DFT results

Within r2SCAN+rVV10, NaAgHgCl5 (Cc) is found to have a magnetic moment per atom of 0.00 μB/atom.
Within r2SCAN+rVV10, Th(PO4)Cl (Pbcm) is found to have a magnetic moment per atom of 0.00 μB/atom.